Computed values

hybrid DFT (HSE06) predicts that TaHf2ScC4 in P2/m, monoclinic has an electronic DOS in a window of about ±0.2 eV centered on the Fermi energy of 0.103 states/eV per atom.
SCAN+rVV10 gives Ga2Pt4ZrMg in Amm2, orthorhombic an electronic DOS in a window of about ±0.2 eV centered on the Fermi energy of 0.324 states/eV per atom.
DFT (LDA) gives InBi in P4/nmm (-3.6% biaxial strain in the (100) plane) an electronic DOS in a window of about ±0.2 eV centered on the Fermi energy of 0.291 states/eV per atom.
DFT (r2SCAN) gives TlCu6Pt in P-6m2, hexagonal (remark: doubtful) an electronic DOS in a window of about ±0.2 eV centered on the Fermi energy of 0.309 states/eV per atom.